Computed values

monoclinic hafnium oxide [P2₁/c], H interstitial, μ_tot(q = 0) = 1 μB, μ_tot(q = -1) = 0 μB by r2SCAN (remark: one charge is never the lowest (negative U); the host also self-traps holes; from an extrapolated curve; such barriers missed their lab check, and real ones can be far lower) -> classical h⁺ capture barrier (CCD curve crossing, q_initial = -1) 0.07 eV
wurtzite gallium nitride [P6₃mc], substitutional Sb on the Ga site, μ_tot(q = +1) = 1 μB, μ_tot(q = 0) = 0 μB by HISS (remark: one vibration describes it poorly; such barriers missed their lab check, and real ones can be far lower) -> classical thermal barrier for electron capture from the 1D configuration-coordinate model, starting charge state +1 0.00 eV, Marcus barrier for electron capture in charge state +1 0.02 eV, classical h⁺ capture barrier (CCD curve crossing, q_initial = 0) 1.24 eV, non-radiative hole-capture barrier by Marcus theory, starting from charge state 0 0.72 eV